Relaxed structures from a DFT study of N on O's site near the interface of amorphous HfO2 on amorphous InGaZn4O7

They can include metastable forms and reference structures, such as a clean host or a free molecule. Learned potentials proposed many of the starting structures, and made any amorphous part.

A periodic cell (Ga11Hf40In11NO156Zn44, charge +3), relaxed in r2SCAN:
263
Lattice="11 0 0 0 11 0 0 0 26.5684" pbc="T T T"
N 5.32 8.495 0.215
O 3.032 6.648 0.628
O 0.04 7.186 0.617
In 1.405 2.476 0.904
O 6.365 8.414 0.93
O 9.495 9.466 0.943
Zn 0.003 10.76 1.019
Zn 7.486 6.644 1.129
O 6.078 5.357 1.27
Zn 5.813 1.792 1.436
O 1.413 4.486 1.436
O 1.839 9.948 1.362
O 5.281 10.922 1.423
Zn 2.609 8.277 1.648
In 7.657 10.36 1.655
O 10.756 1.518 2.042
Zn 4.376 5.93 1.976
Zn 3.398 10.96 2.093
Zn 10.11 7.913 2.227
O 7.637 1.288 2.498
O 2.591 1.721 2.489
O 5.263 3.191 2.547
O 8.795 4 2.721
Zn 6.828 4.244 2.739
O 8.418 7.107 2.711
Ga 9.184 2.232 2.847
O 4.062 7.691 2.852
Zn 1.39 5.121 3.207
O 3.399 5.324 3.613
O 6.971 9.771 3.63
Zn 0.92 1.769 3.702
O 0.082 6.468 3.672
Zn 5.362 8.75 3.656
In 3.639 3.149 3.75
O 10.218 9.135 3.946
O 4.082 10.427 3.982
In 8.979 5.659 4.135
Zn 5.851 0.374 4.294
O 1.622 3.474 4.403
O 2.137 8.348 4.548
O 9.932 1.814 4.562
O 6.994 4.9 4.6
Ga 3.444 6.893 4.69
Ga 0.364 7.912 4.793
Zn 8.281 8.838 4.764
Zn 10.2 10.902 4.786
O 4.996 2.07 5.024
O 1.299 0.272 5.088
Ga 2.745 10.004 5.162
O 5.083 7.556 5.411
Zn 6.326 3.387 5.521
O 8.238 7.171 5.685
Zn 1.007 4.677 5.888
O 10.011 4.946 5.863
Zn 9.557 3.048 6.137
Zn 6.478 6.188 6.08
O 8.881 10.322 6.114
O 2.412 6.084 6.207
O 6.032 10.852 6.285
Ga 1.186 1.371 6.629
O 0.084 7.892 6.597
O 7.748 2.416 6.704
Zn 4.688 1.262 6.761
Zn 5.326 9.017 6.775
Ga 7.687 0.5 6.927
O 0.48 3.023 6.921
O 5.333 4.604 6.861
O 3.311 9.482 6.87
O 2.854 1.115 7.362
In 9.433 6.564 7.356
Zn 3.668 5.268 7.542
Zn 10.28 9.561 7.454
O 0.006 0.387 7.65
Zn 1.926 7.656 7.611
O 7.622 5.52 7.987
O 6.303 8.317 8.3
In 6.559 3.683 8.425
O 5.219 2.042 8.464
Ga 2.657 10.478 8.457
O 7.665 0.274 8.728
Zn 0.626 3.899 8.729
O 10.719 5.604 8.721
O 3.42 6.929 8.821
O 9.374 8.388 8.756
O 1.345 9.184 8.754
O 2.594 4.165 8.88
Zn 3.304 2.373 9.198
Ga 0.209 0.956 9.412
Zn 4.619 8.359 9.454
Zn 5.721 0.592 9.643
In 6.745 6.471 9.621
O 4.178 10.261 9.573
O 2.019 0.809 9.791
O 10.65 2.625 9.806
In 7.695 9.365 9.796
O 5.321 4.922 9.998
Zn 8.266 1.382 10.411
O 7.357 3.147 10.396
In 10.933 8.979 10.359
O 10.071 10.91 10.35
In 3.269 5.54 10.459
Ga 10.301 5.946 10.461
O 6.065 8.04 10.829
O 8.448 6.147 10.871
O 4.084 2.106 11.007
O 0.578 7.136 11.037
O 6.9 0.015 11.081
Zn 5.571 3.381 11.358
In 3.313 0.011 11.515
O 8.943 8.899 11.499
Zn 8.432 4.289 11.623
O 10.435 4.58 11.712
Zn 10.779 2.653 11.768
O 1.567 9.823 11.891
O 3.718 6.947 12.04
O 2.3 4.611 12.083
Zn 2.075 7.991 12.166
Zn 9.399 10.671 12.237
O 9.084 1.636 12.273
Zn 2.759 2.684 12.398
Zn 8.31 7.411 12.543
Ga 5.17 7.986 12.563
O 4.704 9.774 12.565
Zn 6.372 10.815 12.932
O 1.023 1.85 12.972
Zn 0.569 5.473 13.069
O 5.143 4.04 13.151
O 3.711 0.985 13.429
O 6.548 7.049 13.391
O 8.192 4.141 13.548
Zn 3.488 5.134 13.619
Zn 1.039 10.907 13.689
O 6.547 1.646 13.762
Ga 8.275 2.31 13.844
O 1.395 7.147 13.763
O 9.564 6.698 13.867
O 10.212 10.011 13.861
Zn 6.492 5.111 13.954
Zn 10.755 8.162 14.303
O 7.158 9.607 14.259
O 2.959 3.238 14.407
O 10.945 4.305 14.636
Zn 4.074 10.296 14.577
Hf 4.814 2.262 14.662
O 4.517 8.23 14.693
O 2.184 9.764 14.867
Hf 1.14 2.722 14.983
O 9.333 1.563 15.155
Hf 9.296 5.297 15.331
Hf 8.736 10.359 15.34
O 3.117 5.792 15.428
Hf 2.579 7.75 15.399
Hf 6.502 7.868 15.498
O 0.982 0.893 15.621
O 7.271 5.925 15.592
O 4.757 0.704 15.988
O 5.121 3.793 16.023
O 0.641 8.002 16.144
O 8.463 8.38 16.094
O 8.223 3.798 16.222
O 7.523 0.511 16.491
O 10.224 10.052 16.623
O 1.845 3.336 16.82
Hf 1.304 10.3 16.858
O 5.386 6.583 17.009
O 5.869 9.12 16.987
Hf 3.412 4.644 17.082
O 9.833 6.062 17.127
Hf 8.756 2.084 17.172
O 2.903 8.778 17.18
Hf 6.613 4.751 17.351
Hf 10.066 8.078 17.419
Hf 5.843 0.082 17.621
O 1.95 0.696 18.108
O 10.26 3.541 18.077
Hf 4.474 7.944 18.172
O 10.166 1.064 18.288
O 7.255 2.873 18.287
O 2.986 6.224 18.312
Hf 0.924 2.319 18.509
O 4.901 4.279 18.492
O 0.307 9.41 18.646
O 7.697 5.82 18.744
O 7.511 0.281 18.949
O 8.754 8.658 18.929
O 4.711 9.897 18.939
O 5.076 1.506 19.174
O 2.322 3.788 19.25
Hf 9.571 5.122 19.171
O 0.326 6.865 19.391
Hf 9.378 10.619 19.531
O 5.679 7.484 19.836
Hf 1.903 5.686 20.049
Hf 4.199 3.229 20.064
Hf 7.22 2.014 20.2
Hf 7.687 7.707 20.315
O 8.627 3.657 20.39
Hf 1.042 8.735 20.359
O 0.62 2.001 20.535
Hf 4.318 10.977 20.515
O 2.788 7.595 20.604
O 2.379 10.28 20.588
O 8.964 1.127 20.811
O 10.946 4.673 20.753
O 8.992 6.409 20.957
O 5.909 3.358 21.123
O 10.863 10.323 21.062
O 3.317 1.663 21.192
O 3.63 5.039 21.155
O 6.188 0.521 21.31
O 8.362 9.523 21.299
Hf 9.981 2.724 21.567
Hf 4.718 7.429 21.64
Hf 1.556 0.698 21.811
O 4.712 9.492 21.91
O 10.95 7.962 22.125
O 1.44 5.97 22.331
O 6.694 8.072 22.273
Hf 10.293 5.863 22.407
O 5.852 5.892 22.541
Hf 6.64 10.157 22.595
O 7.932 2.521 22.718
Hf 6.601 4.062 22.936
Hf 9.941 9.841 22.885
O 10.845 1.172 22.963
O 1.9 3.335 23.118
Hf 3.081 4.814 23.116
O 1.501 9.736 23.058
O 10.37 3.919 23.21
O 3.6 7.179 23.324
O 8.339 5.486 23.46
Hf 1.574 7.716 23.504
O 4.696 3.55 23.649
O 8.324 10.876 23.561
O 2.318 0.984 23.792
O 8.823 8.284 23.878
O 5.758 0.526 24.109
Hf 7.148 7.023 24.06
Hf 0.551 2.518 24.484
Hf 7.83 1.523 24.639
O 0.065 6.772 24.587
Hf 3.901 2.018 24.758
O 5.714 8.683 24.821
Zn 9.168 4.174 24.908
O 2.569 5.704 24.919
O 10.789 9.664 24.872
O 7.232 3.563 24.961
Hf 1.79 10.456 25.043
O 9.574 2.114 25.149
O 5.622 5.968 25.156
O 2.451 8.526 25.246
Hf 4.054 7.161 25.431
O 2.391 2.928 25.68
Hf 9.836 8.092 25.718
O 3.602 0.144 25.792
O 10.993 4.162 25.755
O 8.171 6.963 25.943
Hf 5.478 10.507 25.913
O 0.775 0.909 26.096
Zn 5.886 4.268 26.197
O 7.338 0.258 26.282
O 5.179 2.409 26.256
Hf 1.137 5.677 26.387

A periodic cell (Ga11Hf40In11NO156Zn44, charge +4, net moment 1 μB), relaxed in r2SCAN:
263
Lattice="11 0 0 0 11 0 0 0 26.5684" pbc="T T T"
O 7.216 8.835 0.186
O 3.015 6.715 0.551
O 0.149 7.268 0.616
In 1.625 2.482 0.821
Zn 1.932 8.31 0.877
Zn 7.343 6.944 0.997
O 9.72 9.519 0.952
Zn 0.049 10.91 1.01
N 4.636 8.877 1.103
Zn 6.267 1.882 1.198
O 1.56 4.498 1.354
O 6.114 5.444 1.362
O 5.05 10.155 1.417
O 1.71 10.002 1.568
In 7.841 10.256 1.619
Zn 4.351 6.074 1.816
O 10.95 1.665 1.989
O 5.004 8.027 2.056
Zn 10.164 7.962 2.253
Zn 3.259 10.868 2.252
O 7.891 1.22 2.394
O 2.755 1.739 2.442
O 5.588 2.95 2.612
O 8.44 7.166 2.622
O 8.886 4.029 2.714
Zn 6.927 4.324 2.72
Ga 9.338 2.278 2.787
Zn 1.499 5.195 3.108
O 3.527 5.569 3.516
In 3.835 3.195 3.622
O 0.154 6.485 3.638
O 7.054 9.865 3.641
Zn 1.062 1.845 3.682
Zn 5.47 8.758 3.825
O 10.317 9.14 3.981
O 4.16 10.356 3.991
In 9.021 5.72 4.077
Zn 5.912 0.409 4.335
O 1.832 3.563 4.293
O 10.086 1.842 4.51
O 2.305 8.267 4.529
O 7.055 4.912 4.607
Ga 0.486 7.91 4.773
Zn 8.357 8.9 4.778
Zn 10.291 10.931 4.766
O 5.022 2.078 5.046
Ga 3.445 6.777 4.953
O 1.414 0.274 5.058
Ga 2.816 9.965 5.19
O 5.106 7.555 5.343
Zn 6.394 3.38 5.508
O 8.288 7.203 5.658
Zn 1.028 4.624 5.801
O 10.052 4.951 5.808
Zn 9.601 3.048 6.082
Zn 6.575 6.166 6.114
O 8.959 10.358 6.102
O 2.428 5.952 6.271
O 6.07 10.842 6.303
Ga 1.26 1.348 6.621
O 0.177 7.882 6.58
O 7.808 2.404 6.676
Zn 4.732 1.272 6.785
Ga 7.736 0.494 6.928
O 0.545 3.009 6.857
O 5.383 4.608 6.855
Zn 5.332 9.025 6.879
O 3.379 9.499 6.887
In 9.488 6.566 7.323
O 2.906 1.109 7.395
Zn 10.339 9.56 7.45
O 0.064 0.386 7.634
Zn 3.73 5.198 7.626
Zn 1.824 7.534 7.79
O 7.678 5.522 7.962
O 6.262 8.254 8.342
In 6.607 3.686 8.435
O 5.268 2.045 8.489
Ga 2.703 10.454 8.48
O 7.679 0.255 8.725
Zn 0.668 3.9 8.676
O 10.832 5.653 8.675
O 9.404 8.393 8.73
O 3.416 6.88 8.772
O 1.357 9.192 8.772
O 2.622 4.135 8.934
Zn 3.335 2.345 9.219
Ga 0.246 0.965 9.399
Zn 5.758 0.564 9.648
In 6.793 6.488 9.609
O 4.212 10.234 9.611
Zn 4.579 8.288 9.668
O 2.049 0.795 9.8
O 10.688 2.643 9.767
In 7.737 9.368 9.816
O 5.359 4.946 10.001
O 10.075 10.954 10.339
Zn 8.302 1.387 10.415
O 7.395 3.159 10.402
Ga 10.365 5.958 10.425
In 10.945 9.017 10.38
In 3.293 5.553 10.476
O 8.516 6.143 10.833
O 6.262 8.082 10.879
O 4.097 2.131 11.034
O 0.629 7.158 10.986
O 6.952 0.037 11.097
Zn 5.598 3.39 11.363
In 3.337 0.029 11.536
O 9.022 8.914 11.509
Zn 8.494 4.304 11.616
O 3.783 7.343 11.561
Zn 10.799 2.659 11.736
O 10.514 4.596 11.684
O 1.554 9.885 11.914
Zn 2.075 8.037 12.133
O 2.419 4.712 12.176
O 9.114 1.658 12.289
Zn 9.434 10.696 12.257
Zn 2.776 2.708 12.416
Zn 8.324 7.416 12.509
Ga 5.216 8.041 12.568
O 4.765 9.833 12.593
O 1.04 1.879 12.954
Zn 6.434 10.841 12.951
Zn 0.594 5.484 13.083
O 5.159 4.022 13.178
O 3.719 0.996 13.445
O 6.564 7.041 13.373
O 8.217 4.151 13.533
O 1.442 7.166 13.719
Zn 1.052 10.9 13.693
O 6.577 1.651 13.807
Zn 3.514 4.997 13.805
Ga 8.303 2.322 13.864
Zn 6.516 5.118 13.927
O 9.574 6.697 13.854
O 10.214 10.012 13.889
Zn 10.761 8.156 14.302
O 7.173 9.601 14.284
O 2.939 3.186 14.455
O 10.939 4.311 14.627
O 4.516 8.165 14.617
Zn 4.085 10.288 14.568
Hf 4.824 2.231 14.691
O 2.208 9.751 14.869
Hf 1.091 2.689 14.982
O 9.351 1.576 15.186
Hf 9.284 5.297 15.321
Hf 2.578 7.739 15.389
Hf 8.753 10.339 15.38
O 3.062 5.772 15.495
Hf 6.514 7.864 15.5
O 0.975 0.849 15.598
O 7.257 5.921 15.584
O 4.763 0.677 16.005
O 5.072 3.783 16.047
O 0.633 7.959 16.129
O 8.466 8.363 16.122
O 8.186 3.796 16.21
O 7.54 0.489 16.54
O 10.245 10.016 16.659
O 1.773 3.3 16.817
Hf 1.314 10.276 16.861
O 5.378 6.587 17.005
O 5.85 9.109 16.985
Hf 3.34 4.601 17.137
O 9.798 6.038 17.129
Hf 8.732 2.104 17.194
O 2.904 8.764 17.165
Hf 6.571 4.747 17.337
Hf 10.091 8.044 17.462
Hf 5.84 0.062 17.643
O 1.923 0.686 18.105
O 10.218 3.522 18.088
Hf 4.455 7.925 18.175
O 10.122 1.04 18.308
O 7.234 2.885 18.312
O 2.947 6.22 18.332
Hf 0.879 2.294 18.515
O 4.867 4.288 18.5
O 7.651 5.851 18.746
O 0.359 9.356 18.666
O 7.463 0.278 19.012
O 8.743 8.671 18.951
O 4.709 9.879 18.965
O 5.074 1.501 19.199
O 2.289 3.8 19.196
Hf 9.537 5.128 19.165
O 0.226 6.799 19.348
Hf 9.327 10.626 19.564
O 5.563 7.395 19.864
Hf 1.835 5.697 20.031
Hf 4.154 3.231 20.06
Hf 7.175 2.011 20.246
Hf 7.607 7.647 20.254
O 8.596 3.645 20.42
Hf 1.019 8.782 20.421
O 0.559 1.989 20.532
Hf 4.306 10.983 20.531
O 2.696 7.558 20.621
O 2.352 10.31 20.618
O 10.885 4.646 20.783
O 8.925 1.134 20.87
O 8.945 6.399 20.903
O 3.278 1.689 21.134
O 5.871 3.433 21.096
O 10.809 10.338 21.078
O 3.471 4.938 21.233
O 8.3 9.532 21.342
O 6.143 0.524 21.396
Hf 9.957 2.743 21.579
Hf 4.622 7.418 21.698
Hf 1.545 0.755 21.843
O 4.713 9.459 21.877
O 6.678 7.936 22.184
O 10.8 7.963 22.157
Hf 10.163 5.831 22.4
O 1.302 5.942 22.405
Hf 6.636 10.046 22.577
O 7.787 2.513 22.744
O 5.558 5.906 22.811
O 1.57 3.136 22.927
Hf 6.47 4.074 22.935
Hf 9.888 9.899 22.909
O 1.449 9.716 23.01
O 10.8 1.072 23.054
Hf 2.807 4.572 23.114
O 10.152 3.926 23.285
O 8.132 5.507 23.293
O 3.376 7.371 23.319
O 4.552 3.427 23.606
Hf 1.344 7.716 23.555
O 8.24 10.869 23.646
O 2.567 0.865 23.685
O 8.602 8.353 24.01
Hf 7.037 7.006 24.11
O 5.741 0.502 24.231
Hf 0.321 2.533 24.548
Hf 7.747 1.593 24.614
O 10.89 6.721 24.636
O 5.533 8.622 24.568
Hf 4.024 1.866 24.824
O 10.788 9.505 24.811
O 2.504 5.68 24.859
Hf 1.827 10.483 24.936
O 7.125 3.624 24.983
Zn 8.975 4.548 25.087
O 9.47 2.042 25.272
Hf 3.95 7.206 25.271
O 5.582 6.117 25.413
O 2.26 8.517 25.366
O 2.321 2.909 25.467
O 10.862 4.172 25.801
Hf 9.618 8.127 25.782
Hf 5.639 10.19 25.847
O 3.698 10.942 25.815
O 8.358 6.452 25.855
O 0.821 0.897 26.007
Zn 5.824 4.362 26.281
Hf 1.07 5.644 26.318
O 5 2.59 26.411
O 7.048 0.563 26.489

A periodic cell (Ga11Hf40In11NO156Zn44, charge +2, net moment 1 μB), relaxed in r2SCAN:
263
Lattice="11 0 0 0 11 0 0 0 26.5684" pbc="T T T"
O 2.969 6.609 0.576
O 0.172 7.284 0.615
N 5.018 8.399 0.588
O 6.429 8.637 0.681
In 1.452 2.48 0.873
O 9.471 9.47 0.896
Zn 10.891 10.86 0.946
Zn 2.038 8.269 0.956
Zn 7.4 6.872 1.09
O 1.727 10.071 1.224
O 6.053 5.509 1.294
Zn 5.805 1.825 1.449
O 1.403 4.493 1.398
O 5.272 10.979 1.447
In 7.625 10.376 1.665
Zn 4.33 6.129 1.933
O 4.48 8.213 1.908
O 10.755 1.581 1.994
Zn 3.367 10.887 2.022
Zn 10.09 7.968 2.22
O 7.642 1.33 2.475
O 2.604 1.712 2.469
O 5.269 3.279 2.524
O 8.792 4.051 2.677
Zn 6.828 4.35 2.687
O 8.4 7.172 2.699
Ga 9.183 2.283 2.808
Zn 1.41 5.226 3.128
O 3.388 5.617 3.572
O 0.06 6.507 3.646
Zn 5.305 8.796 3.554
O 6.973 9.801 3.631
Zn 0.937 1.807 3.671
In 3.647 3.196 3.692
O 10.245 9.166 3.929
O 4.067 10.395 3.925
In 8.978 5.688 4.095
Zn 5.834 0.394 4.255
O 1.663 3.564 4.316
O 9.961 1.854 4.519
O 2.198 8.306 4.526
O 6.995 4.91 4.572
Zn 8.28 8.852 4.736
Ga 0.387 7.941 4.771
Zn 10.203 10.937 4.76
O 4.975 2.095 5.001
Ga 3.334 6.837 4.987
O 1.315 0.284 5.065
Ga 2.757 10.004 5.141
O 5.028 7.616 5.216
Zn 6.32 3.401 5.502
O 8.188 7.184 5.677
Zn 0.969 4.641 5.835
O 9.993 4.955 5.837
Zn 6.439 6.237 5.961
Zn 9.546 3.051 6.109
O 8.906 10.327 6.097
O 6.043 10.868 6.244
O 2.362 5.986 6.349
Ga 1.198 1.359 6.622
O 0.057 7.87 6.568
Zn 4.67 1.248 6.733
O 7.751 2.41 6.689
Zn 5.349 9.043 6.72
O 3.399 9.579 6.827
Ga 7.694 0.491 6.901
O 0.475 3.015 6.893
O 5.404 4.705 6.866
In 9.422 6.557 7.323
O 2.851 1.138 7.392
Zn 10.285 9.549 7.443
O 0.029 0.369 7.649
Zn 3.724 5.212 7.643
Zn 1.592 7.323 7.941
O 7.796 5.405 8.091
O 6.271 8.216 8.215
O 5.242 2.033 8.438
In 6.632 3.634 8.404
Ga 2.66 10.412 8.426
O 7.65 0.232 8.705
Zn 0.679 3.925 8.69
O 10.966 5.775 8.667
O 9.376 8.378 8.755
O 1.329 9.125 8.751
O 2.635 4.115 8.923
O 3.356 6.867 8.889
Zn 3.316 2.307 9.188
Ga 0.233 0.966 9.4
Zn 4.607 8.299 9.381
Zn 5.726 0.55 9.597
In 6.785 6.427 9.588
O 4.189 10.209 9.554
O 2.029 0.732 9.793
O 10.723 2.655 9.779
In 7.693 9.334 9.785
O 5.356 4.892 9.996
Zn 8.264 1.343 10.419
O 7.389 3.118 10.409
Ga 10.358 5.969 10.423
In 10.943 9.021 10.393
O 10.068 10.951 10.353
In 3.32 5.476 10.519
O 6.081 8.016 10.769
O 8.508 6.158 10.853
O 4.094 2.074 11.006
O 0.588 7.169 11.058
O 6.894 10.996 11.072
Zn 5.6 3.335 11.35
O 8.954 8.917 11.503
In 3.341 10.973 11.501
Zn 8.472 4.29 11.599
Zn 10.804 2.655 11.746
O 10.475 4.589 11.668
O 1.583 9.803 11.907
O 2.305 4.582 12.121
O 3.75 6.911 12.078
Zn 2.105 7.966 12.175
O 9.107 1.641 12.278
Zn 9.407 10.682 12.255
Zn 2.777 2.646 12.405
Zn 8.357 7.401 12.532
Ga 5.216 7.963 12.507
O 4.727 9.736 12.562
Zn 6.385 10.802 12.931
O 1.03 1.835 12.965
O 5.159 4.016 13.146
Zn 0.572 5.465 13.075
O 3.74 0.946 13.43
O 6.58 7.053 13.37
O 8.213 4.141 13.532
Zn 3.506 5.101 13.643
Zn 1.06 10.886 13.689
O 6.569 1.632 13.772
Ga 8.294 2.311 13.845
O 1.412 7.134 13.774
Zn 6.508 5.109 13.924
O 9.588 6.686 13.87
O 10.224 9.998 13.867
Zn 10.777 8.153 14.319
O 7.165 9.61 14.278
O 2.97 3.196 14.418
O 10.941 4.286 14.631
Zn 4.094 10.265 14.584
Hf 4.83 2.233 14.67
O 4.533 8.221 14.735
O 2.198 9.74 14.873
Hf 1.139 2.701 14.979
O 9.336 1.554 15.165
Hf 9.295 5.288 15.334
O 3.12 5.766 15.435
Hf 2.597 7.728 15.413
Hf 8.752 10.348 15.355
Hf 6.51 7.861 15.505
O 0.995 0.869 15.609
O 7.268 5.912 15.577
O 4.781 0.683 16.003
O 5.116 3.766 16.028
O 8.482 8.364 16.096
O 8.214 3.786 16.22
O 0.657 7.977 16.159
O 7.554 0.481 16.537
O 10.251 10.031 16.624
O 1.83 3.316 16.818
Hf 1.321 10.282 16.861
O 5.394 6.566 17.015
O 5.897 9.1 17.014
Hf 3.401 4.614 17.088
O 9.834 6.048 17.13
Hf 8.757 2.086 17.191
O 2.912 8.771 17.19
Hf 6.604 4.728 17.35
Hf 10.084 8.064 17.437
Hf 5.86 0.064 17.647
O 1.95 0.692 18.101
O 10.259 3.526 18.067
Hf 4.481 7.928 18.182
O 10.154 1.048 18.306
O 7.254 2.843 18.306
O 2.977 6.205 18.296
Hf 0.918 2.303 18.518
O 4.893 4.258 18.492
O 7.689 5.789 18.731
O 0.317 9.405 18.659
O 8.755 8.661 18.926
O 4.715 9.886 18.948
O 7.492 0.249 19.01
O 5.095 1.491 19.207
O 2.32 3.779 19.241
Hf 9.557 5.104 19.168
O 0.32 6.868 19.384
Hf 9.374 10.606 19.555
O 5.672 7.454 19.834
Hf 1.893 5.683 20.037
Hf 4.194 3.219 20.073
Hf 7.206 1.977 20.261
Hf 7.678 7.713 20.318
O 8.636 3.628 20.381
Hf 1.05 8.737 20.373
O 0.622 1.986 20.538
Hf 4.332 10.964 20.532
O 2.792 7.583 20.564
O 2.382 10.285 20.584
O 10.947 4.668 20.744
O 8.968 1.106 20.848
O 8.995 6.405 20.926
O 5.902 3.379 21.114
O 10.876 10.323 21.077
O 3.32 1.656 21.191
O 3.607 5.035 21.163
O 8.371 9.504 21.318
O 6.166 0.498 21.407
Hf 9.989 2.718 21.565
Hf 4.692 7.391 21.641
Hf 1.572 0.692 21.833
O 4.696 9.452 21.884
O 6.704 8.017 22.219
O 10.935 7.987 22.152
O 1.425 5.994 22.326
Hf 10.279 5.863 22.391
O 5.765 5.88 22.602
O 7.878 2.519 22.704
Hf 6.548 10.08 22.706
Hf 6.565 4.061 22.948
Hf 9.877 9.884 22.866
O 10.836 1.145 22.967
O 1.802 3.335 23.027
Hf 3.031 4.761 23.116
O 1.623 9.732 23.072
O 10.315 3.93 23.197
O 3.57 7.277 23.334
O 8.298 5.503 23.412
Hf 1.549 7.732 23.527
O 4.652 3.495 23.629
O 8.262 10.891 23.562
O 2.339 1.015 23.804
O 8.768 8.333 23.905
Hf 7.118 7.039 24.071
O 5.706 0.527 24.21
Hf 0.537 2.514 24.47
O 0.024 6.751 24.599
O 5.716 8.721 24.621
Hf 7.778 1.526 24.656
Hf 3.993 1.947 24.815
O 10.803 9.645 24.814
Zn 9.128 4.184 24.888
O 2.565 5.734 24.87
O 7.192 3.586 24.964
O 9.534 2.122 25.118
Hf 1.802 10.492 25.053
O 5.617 6.011 25.192
O 2.353 8.505 25.348
Hf 4.095 7.235 25.423
O 2.4 2.938 25.628
O 10.97 4.146 25.724
Hf 9.812 8.104 25.693
O 3.638 0.069 25.816
O 8.236 6.867 25.918
O 0.738 0.958 26.025
Hf 5.53 10.315 25.994
O 7.327 0.266 26.288
O 5.152 2.529 26.318
Zn 5.89 4.344 26.257
Hf 1.133 5.641 26.315
